First-principles data

TaNbO₅ (space group Pmn2₁, no. 31), N_O (next to 2 Ta), 5% N | DFT-LDA | lattice constant a: 3.811 Å | lattice constant b: 3.890 Å | lattice constant c: 12.91 Å | mean distance from the doped site to its 2 nearest neighbours: 1.978 Å | change in volume per atom: 0.625 %
SnGeSi (space group C2/m, no. 12), (001) face, 16.0 Å film, hydrogen-capped | GGA-PBEsol | distance between the film's outermost nuclei other than H: 14.40 Å | shortest distance between two atoms other than H: 2.349 Å
ZnPO₃ (space group R3, no. 146) | PBE+D3(BJ) | density: 3.309 g/cm³ | mean distance to the nearest neighbour: 1.655 Å | lattice constant a: 5.357 Å | lattice constant c: 17.49 Å | mean distance from Zn to its 3 nearest neighbours: 1.995 Å
Ga (elemental gallium) (space group Cmce, no. 64), (010) face, 15.5 Å film | PET-OMAD-S (machine-learned potential) | surface energy: 0.85 J/m² [experiment: Ga (Cmce): mean surface energy 0.77 J/m² (293 K)]